DFT results

crystal; symmetry; method; remark; result
BaIn3Bi3; #148; r²SCAN+rVV10; -; "plasma frequency 3.08 eV; rms Fermi velocity ⟨v_F²⟩^(1/2) 7.12 ×10⁵ m/s; resistivity–mean free path product (ρλ) 39.0 ×10⁻¹⁶ Ω m²; ωp,min 0.80 eV; largest principal plasma frequency 3.73 eV; best-axis ρλ 26.8 ×10⁻¹⁶ Ω m²"
Sc6Mg2CO; #225; r2SCAN; -; "interband contribution to ε2 at 0.5 eV 30; interband contribution to ε2 at 0.75 eV 24; interband contribution to ε2 at 1 eV 17; interband contribution to ε2 at 1.25 eV 17; interband contribution to ε2 at 1.5 eV 23; interband contribution to ε2 at 2 eV 17"
KAc4F13; #82; r2SCAN; -; "mean K Bader volume 18.3 Å³; mean Ac Bader volume 20.1 Å³; mean F Bader volume 13.9 Å³"
La2PdIn; #123; r2SCAN; -; "λ_dip (reflectance) 530 nm; reflectivity at the bottom of the spectral dip 54 %"
ZnNiPt2O6; #65; r²SCAN+U; -; "nearest-neighbour Ni–O distance 1.84 angstrom; nearest-neighbour Pt–O distance 2.01 angstrom; nearest-neighbour Zn–O distance 2.11 angstrom"
Rb2LaDySe4; #10; r²SCAN+rVV10 shifted to the HSE06 gap; 4f levels left out; "lowest photon energy with direct absorption coefficient α_dir ≥ 1 μm⁻¹ 3.22 eV; calculated E_onset − Eg 0.42 eV; lowest photon energy with direct absorption coefficient α_dir ≥ 10 μm⁻¹ 3.45 eV; α_direct at λ = 589 nm 0.00 per μm; theoretical maximum power conversion efficiency of a 0.5 μm thick solar cell from direct absorption 2.4 %"
YAsS3; #40; r²SCAN+rVV10; -; V/N 26.9 Å³ per atom
Mn3IrSi; #198; r2SCAN; -; "principal EFG component Vzz at the Mn site 4.85 ×10²¹ V/m²; asymmetry parameter η of the Mn EFG tensor 0.55; magnitude of the Mn quadrupole coupling constant 38.7 MHz; highest Mn NQR frequency 11.0 MHz; principal EFG component Vzz at the Si site 1.46 ×10²¹ V/m²; asymmetry parameter η of the Si EFG tensor 0.28"
MgGa2SiAs4; #121; r2SCAN; -; "per-atom electron population of the occupied Ga(4s) states 1.1; occupied Ga 4s band center relative to the valence band maximum -6.90 eV; per-atom electron population of the occupied Ga(4p) states 1.9; per-atom electron population of the occupied Si(3p) states 2.4; per-atom electron population of the occupied As(4s) states 1.5; occupied As 4s band center relative to the valence band maximum -10.73 eV"
Sc2Pd2Al3; C2/m; r2SCAN; -; ρλ figure of merit along the worst transport axis 26.0 ×10⁻¹⁶ Ω m²
Ca5GaGe2; #140; r2SCAN; -; V/N 28.1 Å³ per atom
ScHfCu4; P4/mmm; r2SCAN; -; V/N 14.8 Å³ per atom
CaYSb; I4/mmm; r²SCAN+rVV10; -; "ρλ figure of merit along the worst transport axis 135 ×10⁻¹⁶ Ω m²; current spin polarization 19 %"
Zr3AlB4; #47; r2SCAN; -; "Zr 4d PDOS at EF (states/eV/Zr atom) 0.47; Al 3p PDOS at EF (states/eV/Al atom) 0.19; B 2p PDOS at EF (states/eV/B atom) 0.084"
LaCo3Ni2; #191; r2SCAN; -; calculated Eg 0.00 eV
Ca2Zn4GeSi3; P-4m2; r2SCAN; -; ΔEf -0.32 eV/atom
HfZrAuZn; #38; r2SCAN; -; "spectral width of the indefinite-permittivity range 0.00 eV; average interband contribution to Im(ε) in the 800–2500 nm range 35"
Cd4Be3Si3O12S; #218; r2SCAN; -; "B/G 2.77; longitudinal wave velocity 6.52 km s⁻¹; transverse elastic wave velocity vt 3.22 km s⁻¹; mean sound speed 3.61 km s⁻¹; Debye temperature 455 K; glass limit of κ_lat 1.3 W/(m·K)"
BaSrMg2Sn2; #164; r2SCAN; -; "principal EFG component Vzz at the Ba site -1.20 ×10²¹ V/m²; asymmetry parameter η of the Ba EFG tensor 0.00; magnitude of the Ba quadrupole coupling constant 6.82 MHz; highest Ba NQR frequency 3.41 MHz; principal EFG component Vzz at the Sr site 0.65 ×10²¹ V/m²; asymmetry parameter η of the Sr EFG tensor 0.00"
CuPdAsO6; #163; r2SCAN; -; "per-atom electron population of the occupied Cu(3d) states 9.0; EF-referenced center of mass of the occupied Cu 3d partial DOS -3.36 eV; per-atom electron population of the occupied Pd(4d) states 7.8; EF-referenced center of mass of the occupied Pd 4d partial DOS -4.30 eV; per-atom electron population of the occupied As(4s) states 0.7; EF-referenced center of mass of the occupied As 4s partial DOS -9.69 eV"
Rh3SnB; #166; r2SCAN; -; "mean Rh Bader volume 15.7 Å³; mean Sn Bader volume 17.1 Å³; mean B Bader volume 6.8 Å³"
Zr3ZnN; #63; r2SCAN; -; "principal EFG component Vzz at the Zn site 5.71 ×10²¹ V/m²; asymmetry parameter η of the Zn EFG tensor 0.59; magnitude of the Zn quadrupole coupling constant 16.9 MHz; highest Zn NQR frequency 4.77 MHz; principal EFG component Vzz at the N site -0.26 ×10²¹ V/m²; asymmetry parameter η of the N EFG tensor 0.04"
CaZnAl; Pnma; r2SCAN; -; "spectral reflectance R(λ) at 450 nm 59 %; spectral reflectance R(λ) at 550 nm 64 %; spectral reflectance R(λ) at 633 nm 62 %; spectral reflectance R(λ) at 650 nm 60 %"
NbMoIrPt; #47; r2SCAN; -; "ratio of absorption cross-section to particle volume for a small sphere suspended in water at wavelengths of 400 to 700 nm 8.1 μm²/μm³; ratio of absorption cross-section to particle volume for a small sphere suspended in water at wavelengths of 700 to 1350 nm 4.2 μm²/μm³"